Calculated properties

Task: estimate the hybrid DFT (HSE06) result for Zn₃CdSSe₂Te (Ima2).
Answer: average bond length from Zn to its 4 closest atoms 2.504 Å

Task: estimate the DFT-PBEsol result for Cd₄Zn₃HgSe₄Te₄ (Cm).
Answer: average bond length from Zn to its 4 closest atoms 2.544 Å and average bond length from Hg to its 4 closest atoms 2.726 Å

Task: estimate the hybrid DFT (HSE06) result for Zn₂HfO₄ (C2/m).
Answer: average bond length from Zn to its 4 closest atoms 1.983 Å

Q: What does DFT (r2SCAN) give for Ca₃Nb₃Ir₆Al₂Zn (F222)?
A: The average bond length from Zn to its 4 closest atoms is 2.609 Å.

Q: What does DFT (r2SCAN) give for Cu₄BeZnGe₂Se₆Te₂ (Pm)?
A: The average bond length from Zn to its 4 closest atoms is 2.503 Å and the average bond length from Be to its 4 closest atoms is 2.354 Å.

Q: What does DFT-PBEsol give for ZnInSiN3 (Cc)?
A: The average bond length from Zn to its 4 closest atoms is 2.045 Å.

Task: estimate the DFT (r2SCAN) result for CdMg₂Zn₂O₅ (C2).
Answer: average bond length from Zn to its 4 closest atoms 1.985 Å and average bond length from Mg to its 4 closest atoms 1.967 Å

Task: estimate the r2SCAN+rVV10 result for ZnCuW₂S₈ (C2).
Answer: average bond length from Zn to its 4 closest atoms 2.329 Å and average bond length from Cu to its 4 closest atoms 2.265 Å